First-principles data

Formula; Space group; Theory; Result; experiment
CaTaIr₂; P4/mmm, tetragonal; r²SCAN; "small-sphere absorption in water over the 400–700 nm range 12 μm²/μm³; small-sphere absorption in water over the 700–1350 nm range 4.7 μm²/μm³"; -
ScHfGe2; Amm2; r²SCAN; "Ge 4p PDOS per atom integrated over occupied states 3.0; centroid of the occupied Ge 4p PDOS (E_F = 0) -3.45 eV"; -
lanthanum ferrite perovskite; Pnma, orthorhombic; r²SCAN; "antiferromagnetic ordering temperature 663 K; MFA critical temperature T_c 903 K; Weiss temperature -831 K; magnon band width 103 meV; spin-wave velocity along the fastest direction 36 km/s"; Néel temperature = 738 K, Curie-Weiss temperature = -2000 K (very approximate, Curie-Weiss law poorly obeyed)
Rh₃B; Cmcm, orthorhombic; r²SCAN; "real permittivity ε′ at 633 nm -13; imaginary part of the dielectric function at 633 nm 27"; -
Sr2Eu2Bi2O; I4/mmm; r²SCAN+rVV10; "Sr 4d PDOS at E_F (states/eV/Sr atom) 0.024; Eu 5d PDOS at E_F (states/eV/Eu atom) 0.043; Eu 4f PDOS at E_F (states/eV/Eu atom) 0.14; Bi 6s PDOS at E_F (states/eV/Bi atom) 0.001; Bi 6p PDOS at E_F (states/eV/Bi atom) 0.007; O 2p PDOS at E_F (states/eV/O atom) 0.013"; -
SmRhBi; Pnma, orthorhombic; r²SCAN; "Bi 6p PDOS per atom integrated over occupied states 3.4; centroid of the occupied Bi 6p PDOS (E_F = 0) -3.28 eV"; -
CaLaPd₅Si₂; P4/mmm, tetragonal; r²SCAN; "magnitude of the La quadrupole coupling constant 5.01 MHz; highest La NQR frequency 1.07 MHz; silicon electric field gradient (V_zz) 1.14 ×10²¹ V/m²; Si quadrupolar asymmetry parameter η_Q 0.00"; -
BaMnPoO₆; P312, trigonal; r²SCAN; "magnitude of the O quadrupole coupling constant 6.05 MHz; highest O NQR frequency 1.64 MHz"; -